## B4 zinc monoxide, complex formed by N replacing O and Ag replacing Zn, charge 0, spin 1, about C1 symmetry, nucleus: Zn with 3 O at 1.95 Å and 1 N at 2.08 Å, 2.08 Å from the atom with the most spin
DFT-HSE06 results
remark: the ground state is unsure; the isotropic part lacks core polarization
isotropic hyperfine coupling constant of ⁶⁷Zn: -8.57 MHz
⁶⁷Zn anisotropic hyperfine constant b (A∥ = a + 2b): 4.32 MHz